A Na substitutional on Zn (Na(Zn)) in ZnTe was studied in HSE06 (remark: spin-orbit coupling matters here, and is left out; may be too deep; not checked against measurements), where its (0/−) level relative to the valence band maximum equals 0.25 eV and its (0/−) level's depth below the conduction band minimum equals 2.08 eV. Measurements on ZnTe (F-43m) find a defect level above the valence band of 62.8 meV (for Na, acceptor). Interstitial C in α-Al2O3 (R-3c) (net spin 1 μB at charge +1 and 0 μB at charge 0, in a metastable form at charge +1) was studied in r2SCAN (remark: one charge is never the lowest (negative U); this method missed its lab check), where its (+/0) level relative to the valence band maximum equals 3.00 eV and its (+/0) level's depth below the conduction band minimum equals 4.16 eV. A Ta substitutional on Li (Ta(Li)) in trigonal LiNbO3 was studied in r²SCAN with HSE06 band edges + a polaron self-interaction correction (remark: spin-orbit coupling matters here, and is left out; less sure for a partly filled d or f shell; a charge may not be stable; the host's gap is unsure), where its (4+/3+) level relative to the valence band maximum equals 4.08 eV and its (4+/3+) level's depth below the conduction band minimum equals 0.95 eV. Within HSE06, W on In's site in InAl7N8 (Cm) (an ordered alloy) (remark: spin-orbit coupling matters here, and is left out; less sure for a partly filled d or f shell; the host's gap may be too narrow) is found to have a (3+/2+) level relative to the valence band maximum of 1.66 eV, a (3+/2+) level's depth below the conduction band minimum of 2.89 eV, a (2+/+) level relative to the valence band maximum of 2.31 eV, a (2+/+) level's depth below the conduction band minimum of 2.24 eV, a (+/0) level relative to the valence band maximum of 3.79 eV and a (+/0) level's depth below the conduction band minimum of 0.76 eV.